Formula & Space group & Case & Method & Remark & Result \\
\hline
slab model of the tetragonal HfO2 (101) surface (P42/nmc, free-standing, 2 cation layers) & - & H2O adsorbed on both surfaces at 4 per 45 Å² each, indexed to lattice parameters 3.6, 3.6 and 5.2 Å & r2SCAN+rVV10 & not checked against measurements; it may have no barrier to the lower form; sensitive to the arrangement of H; only metastable; the k-mesh can miss a band edge & ionization energy averaged over both surfaces 5.95 eV; mean electron affinity of the two faces 1.04 eV; theoretical E_gap (counting any surface states) 4.91 eV \\
reaction of [SiO(OH)3]⁻ with C4H6O5 in water to give [Si(C4H4O5)(OH)3]⁻ and H2O & - & ligand, in any protonation state: L-malate & DLPNO-CCSD(T)/CBS//B3LYP-D4 plus ωB97M-V/SMD solvation with no outer waters & not checked against measurements, and ωB97M-V/SMD's mean absolute error on binding constants is 8.1 log units & log K value for the reaction at 25 °C 9.9 \\
the gas-phase dissociative ionization e⁻ + HfCl2Br2 → HfClBr2 + Cl⁺ + 2 e⁻ & - & - & r2SCAN-D4//ωB97X-D3(BJ) & not checked against measurements & thermodynamic energy threshold E_thr at 0 K 18.27 eV \\
4H-SiC & P63mc & P on C's site next to a vacancy of Si, on the hexagonal site of Si and the quasi-cubic site of C, net spin 0 μB at charge -1 and 1 μB at charge -2, in a metastable form at charge -2 & DD-r2SCAN & the same atoms are lower as another defect; a lower electronic state was found; such values missed their lab check & structural relaxation energy of the q = -1 state from the atomic positions of the q = -2 state 0.50 eV; Huang–Rhys factor for lattice relaxation after the charge-state change -2 → -1, evaluated in charge state -1 14; effective harmonic phonon energy of the q = -1 potential energy curve in the -1/-2 configuration coordinate diagram 30 meV; structural relaxation energy of the q = -2 state from the atomic positions of the q = -1 state 0.57 eV; Huang–Rhys factor for lattice relaxation after the charge-state change -1 → -2, evaluated in charge state -2 15; effective harmonic phonon energy of the q = -2 potential energy curve in the -1/-2 configuration coordinate diagram 34 meV \\
anatase-type TiO2 with a clean exposed (101) plane & - & ordered monolayer of the thiol C18H38S (R-SH → RS* + H*, R = octadecyl, H* on a surface anion) & optB88-vdW on rev-vdW-DF2 geometries & this kind of calculation missed its lab check; at one density or more, not every molecule is bonded to the surface; at one density or more, protons moved, so the layer isn't quite the equation's product & surface coverage that minimizes the energy per molecule (out of 2.58, 3.45 and 5.17) 2.58 molecules/nm² \\
homogeneous gas reaction in which BCl3 and Al(C2H5)3 swap ligands to yield BCl2CH2CH3 and Al(C2H5)2Cl & - & - & CCSD(T)//ωB97X-D3(BJ) & not checked against measurements & H(products) − H(reactants) at 298 K -127.3 kJ/mol \\
Cl-covered Ge(001)-2×1 & - & reaction P(SiH3)3(g) + Cl* → P(SiH3)2* + SiH3Cl(g) (exchange with a surface group; the two bonds swap partners) at a surface Ge atom, 2.56 nm² cell & r2SCAN+rVV10 & not checked against measurements & ΔE‡ (from the adsorbed state) 0.64 eV; ETS relative to separated reactants 0.29 eV; reverse activation energy from the adsorbed products 0.75 eV; overall energy barrier including desorption (largest rise from any state to a later one) 0.64 eV \\
hydroxylated α-Al2O3(0001) with a bridging OH density of 15.3 nm⁻² & - & band of the C-C stretch of CH bonded to two C and Hf (mixed with the bend of CH bonded to two C and Hf; the 4th highest in wavenumber of 4 such; one mode per cell) at the reacting site after the step O-H* + Hf(MeCp)2Me(OMe) → O-Hf(MeCp)2(OMe)* + CH4, 1.4 nm² surface cell & r2SCAN+rVV10 & such values missed their lab check in r2SCAN+rVV10; the product may have lower forms & harmonic wavenumber 1275 1/cm; harmonic frequency of the deuterated isotopologue (D replacing H) 1224 1/cm \\